At the PET-OMAD-S (machine-learned potential) level, Sn2Pb2Se3S in I4/mmm, tetragonal (remark: doubtful: the cell and its end members may not have kept one structure) shows an E_mix (ref. PbSnS2 and PbSnSe2, both Pmm2) of 3.700 meV atom⁻¹.

According to PET-OMAD-S (machine-learned potential), SnPbSeS in C2, monoclinic (remark: doubtful: the cell and its end members may not have kept one structure) has an E_mix (ref. PbSnS2 and PbSnSe2, both Pmm2) of 4.044 meV atom⁻¹.